First-principles data

## SrZn2P4 in I4/mmm
PET-MAD-S 1.6 (machine-learned potential) results
frequency of the lowest Γ-point optical mode (negative values denote imaginary frequencies): -252.5 1/cm